crystal, space group, system, method, result
Ga5N7TiZn, "P1, #1", (1-11) face, r2SCAN, surface energy 2.07 J/m2
MgHfAs2, R-3m, -, r2SCAN, bulk modulus 85 GPa
Mg3Cu2, P4132, (310) surface, LDA, surface energy 1.08 J/m2
Bi6C6CsGa3Hf12, "P-62m, #189", -, r²SCAN+rVV10, formation energy -0.75 eV/atom
Na3Cu4O8, P-1, -, r2SCAN, formation energy -0.96 eV/atom
As2Se3 (diarsenic triselenide), "Pna21, #33", -, r²SCAN+D4, magnetic moment 0.00 μB/atom
Br2Cl4K2PbSn, "P1, #1", (112) face, r²SCAN+rVV10, surface energy 0.23 J/m2
Hg9S11Sr3Te, "P1, #1", -, r²SCAN+rVV10, shear modulus 15 GPa; Young's modulus 36 GPa
Ga2KS4Tl, "C2/c, #15", -, HSE06, calculated least direct gap 3.20 eV; calculated band gap with spin-orbit coupling 3.05 eV
pyrochlore cadmium pyroantimonate, -, "ion: Cu, by: interstitial, directions: 1", a learned potential (on structures that it relaxed and DFT didn't), "migration barrier for interstitial Cu along the easiest path, by a learned potential 2.42 eV"
RbNbO3, R3m, -, r2SCAN, magnetic moment 0.00 μB/atom
Ir7Ta, "P-6m2, #187", -, r2SCAN, formation energy -0.31 eV/atom